DFT results

[r²SCAN+U+rVV10] Cl₄CsCuTl [P2₁/m]: energy above hull = 37 meV/atom, density = 4.43 g/cm³, formation energy with spin-orbit coupling = -1.288 eV/atom
[r²SCAN+U] K₄O₁₂PuU₃ [C2/m]: sizes of spin moments (with spin-orbit coupling, Pu) = 3.38 μB